Calculated properties

the H-loss channel forming SiH⁻ in DEA to gaseous SiH2 was studied in CCSD(T)//ωB97X-D3(BJ) (remark: not checked against measurements), where its thermochemical threshold energy at 0 K equals 2.00 eV.
the gas-phase ion-pair formation e⁻ + Me-amd → CH3NCCH3⁻ + NMe⁺ (rearranged) + e⁻ (parent molecule: the neutral radical of the N,N'-dimethylacetamidinato ligand) was studied in PBE0-D3(BJ)//ωB97X-D3(BJ) (remark: not checked against measurements), where its thermochemical threshold energy at 0 K equals 10.65 eV.